{"formula": "Sc3Pd2Al intermetallic", "sg": "P4/mmm, tetragonal", "xc": "r2SCAN meta-GGA", "imaginary part of the interband dielectric function at 3 eV": 7.4, "imaginary part of the interband dielectric function at 5 eV": 12}
{"formula": "LaNi4Au intermetallic", "sg": "F-43m, cubic", "xc": "r2SCAN meta-GGA", "imaginary part of the interband dielectric function at 3 eV": 8.4, "imaginary part of the interband dielectric function at 5 eV": 10}
{"formula": "FePd2Pt", "sg": "P4/mmm", "xc": "r2SCAN meta-GGA", "imaginary part of the interband dielectric function at 3 eV": 14, "imaginary part of the interband dielectric function at 5 eV": 5.2}
{"formula": "niobium nickel germanide (NbNi9Ge2)", "sg": "P4/mmm, tetragonal", "xc": "r2SCAN meta-GGA", "imaginary part of the interband dielectric function at 3 eV": 17, "imaginary part of the interband dielectric function at 5 eV": 8.8}
{"formula": "barium strontium nickel oxide (BaSrNiO4)", "sg": "I4mm, tetragonal", "xc": "r2SCAN+U", "imaginary part of the interband dielectric function at 0.5 eV": 11, "imaginary part of the interband dielectric function at 0.75 eV": 5.2, "imaginary part of the interband dielectric function at 1 eV": 4.2, "imaginary part of the interband dielectric function at 1.25 eV": 4.9, "imaginary part of the interband dielectric function at 1.5 eV": 5.3, "imaginary part of the interband dielectric function at 2 eV": 3.6}
{"formula": "silver tin antimonide (Ag4SnSb)", "sg": "P4mm, tetragonal", "xc": "r2SCAN meta-GGA", "imaginary part of the interband dielectric function at 0.5 eV": 60, "imaginary part of the interband dielectric function at 0.75 eV": 44, "imaginary part of the interband dielectric function at 1 eV": 38, "imaginary part of the interband dielectric function at 1.25 eV": 32, "imaginary part of the interband dielectric function at 1.5 eV": 21, "imaginary part of the interband dielectric function at 2 eV": 17}
{"formula": "TiV2Rh9 intermetallic", "sg": "P4/mmm, tetragonal", "xc": "r2SCAN meta-GGA", "imaginary part of the interband dielectric function at 3 eV": 23, "imaginary part of the interband dielectric function at 5 eV": 6.1}
{"formula": "thorium silver carbide (Th3AgC)", "sg": "Cmcm, orthorhombic", "xc": "r2SCAN meta-GGA", "imaginary part of the interband dielectric function at 0.5 eV": 77, "imaginary part of the interband dielectric function at 0.75 eV": 59, "imaginary part of the interband dielectric function at 1 eV": 50, "imaginary part of the interband dielectric function at 1.25 eV": 42, "imaginary part of the interband dielectric function at 1.5 eV": 35, "imaginary part of the interband dielectric function at 2 eV": 20}
{"formula": "YRhAl3 intermetallic", "sg": "Pnma, orthorhombic", "xc": "r2SCAN meta-GGA", "imaginary part of the interband dielectric function at 3 eV": 12, "imaginary part of the interband dielectric function at 5 eV": 8.9}
{"formula": "Zn2InGa9 intermetallic", "sg": "P6/mmm, hexagonal", "xc": "r2SCAN meta-GGA", "imaginary part of the interband dielectric function at 3 eV": 8.6, "imaginary part of the interband dielectric function at 5 eV": 1.8}
{"formula": "titanium zinc indium carbide (Ti4ZnInC2)", "sg": "P-6m2, hexagonal", "xc": "r2SCAN meta-GGA", "imaginary part of the interband dielectric function at 3 eV": 14, "imaginary part of the interband dielectric function at 5 eV": 11}
{"formula": "LaSbOTe2", "sg": "P4/nmm, tetragonal", "xc": "r2SCAN+rVV10", "imaginary part of the interband dielectric function at 3 eV": 7.5, "imaginary part of the interband dielectric function at 5 eV": 6.0}
{"formula": "La6GeP2Te3", "sg": "C2/m", "xc": "r2SCAN+rVV10", "imaginary part of the interband dielectric function at 3 eV": 7.6, "imaginary part of the interband dielectric function at 5 eV": 8.6}
{"formula": "In3Al intermetallic", "sg": "R-3m, rhombohedral", "xc": "r2SCAN meta-GGA", "imaginary part of the interband dielectric function at 0.5 eV": 169, "imaginary part of the interband dielectric function at 0.75 eV": 127, "imaginary part of the interband dielectric function at 1 eV": 71, "imaginary part of the interband dielectric function at 1.25 eV": 53, "imaginary part of the interband dielectric function at 1.5 eV": 28, "imaginary part of the interband dielectric function at 2 eV": 13}
{"formula": "ZrTi2Ni2 intermetallic", "sg": "P4/mbm, tetragonal", "xc": "r2SCAN meta-GGA", "imaginary part of the interband dielectric function at 3 eV": 19, "imaginary part of the interband dielectric function at 5 eV": 8.3}
{"formula": "CaRh6Sn6 intermetallic", "sg": "Immm, orthorhombic", "xc": "r2SCAN meta-GGA", "imaginary part of the interband dielectric function at 3 eV": 14, "imaginary part of the interband dielectric function at 5 eV": 10}